DFT results

crystal  symmetry  functional  result
InGaAsN  Pmc21  PBEsol  avg. distance from As to its 4 NNs 2.523 angstrom
In4Ga4P2Sb3As3  C2  PBE  avg. distance from As to its 4 NNs 2.597 angstrom; avg. distance from Sb to its 4 NNs 2.737 angstrom
AlAs4Ga2In  Pm  PBEsol  avg. distance from As to its 4 NNs 2.501 angstrom
AsB5GaSb5  Cm  r2SCAN  avg. distance from As to its 4 NNs 2.152 angstrom; avg. distance from Sb to its 4 NNs 2.341 angstrom
As4GaIn4Sb  Imm2  PBEsol  avg. distance from As to its 4 NNs 2.619 angstrom
Al5As2GaSb4  Pm  r2SCAN  avg. distance from As to its 4 NNs 2.491 angstrom; avg. distance from Sb to its 4 NNs 2.659 angstrom
AsIn4PSb2  Pm  PBE  avg. distance from As to its 4 NNs 2.696 angstrom; avg. distance from P to its 4 NNs 2.626 angstrom
AlAsGaP  Pm  PBEsol  avg. distance from As to its 4 NNs 2.437 angstrom; avg. distance from P to its 4 NNs 2.380 angstrom
Al4As2Ga2PSb3  Pm  PBEsol  avg. distance from As to its 4 NNs 2.498 angstrom; avg. distance from P to its 4 NNs 2.422 angstrom
AsGa2In2N3  Fmm2  PBEsol  avg. distance from As to its 4 NNs 2.433 angstrom
AlAsGaSb  I2_12_12_1  PBE  avg. distance from As to its 4 NNs 2.505 angstrom
In2AlN2As  Cm  r2SCAN  avg. distance from As to its 4 NNs 2.437 angstrom
In5GaAs6  Cm  r2SCAN  avg. distance from As to its 4 NNs 2.615 angstrom